DFT results

According to r²SCAN, Fe6ZnGe (P4/mmm) (-1.6% biaxial strain in the (001) plane) has a lowest optical phonon frequency at Γ (imaginary shown as negative) of 148.6 cm^-1.